Within PET-OMat-S (machine-learned potential), MnPt7 [No. 139] is found to have an elastic stiffness c44 of 79.33 GPa, a Voigt-Reuss-Hill Poisson ratio ν_VRH of 0.360, a v_L (polycrystal) of 3.773 km/s, a shear sound speed (polycrystalline) of 1.764 km/s and a Debye temperature (elastic) of 237.7 K.